TlNpMoO6 (#163)
functional: r2SCAN
magnitude of ms(Np) with SOC: 1.62 μ_B
net spin magnetisation including spin-orbit coupling: 1.87 μB per formula unit

La2Ni4SnAs3 (#115)
functional: r2SCAN
avg. Bader charge (La): 1.54 e
avg. Bader charge (Ni): -0.25 e
avg. Bader charge (Sn): 0.13 e
avg. Bader charge (As): -0.74 e

RbK2LiCl4 (#63)
functional: r2SCAN+SOC
spin-orbit-induced spin splitting in the valence band: 0.00 meV
spin-splitting coefficient αVB: 0.00 eV Å
conduction-band spin splitting: 0.00 meV
conduction band spin splitting parameter αc: 0.00 eV Å

CsMnPaSe4 (#11)
functional: r2SCAN+rVV10
maximum local spin magnetic moment μ_spin within a sphere: 3.98 μ_B

SrAuZnGa2 (#119)
functional: r2SCAN
avg. Bader charge (Sr): 1.40 e
avg. Bader charge (Au): -1.04 e
avg. Bader charge (Zn): -0.06 e
avg. Bader charge (Ga): -0.15 e

BaPbI4 (C2/m)
functional: r2SCAN+rVV10
b-axis electron effective mass: 0.23 m_e
effective electron mass at 17° to the ab-plane normal: 0.81 m_e
effective mass mn* for electrons 17° away from the a axis: 2.4 m_e

Ni3PtN (#221)
functional: r2SCAN
net magnetization: 0.34 T
spin polarisation P(EF): -48 %

Sr2CaPd2 (Immm)
functional: r2SCAN
remark: metallic, and in good metals electrons carry most of the heat
Pugh's ratio B/G: 2.56
speed of longitudinal sound waves: 3.21 km/s
shear sound velocity: 1.63 km/s
Debye-averaged speed of sound: 1.82 km/s
Debye temperature: 176 K
κ_min: 0.38 W/(m·K)